First-principles data

We ran DFT (PBEsol) on trigonal Al<sub>2</sub>TiLa<sub>3</sub>O<sub>9</sub> (P-3m1) and found that its density of states within about 0.4 eV of the Fermi level is 0.338 states/eV per atom, its spin polarisation near the Fermi level is 44.41 % and its largest spin moment on one atom is 0.511 μB.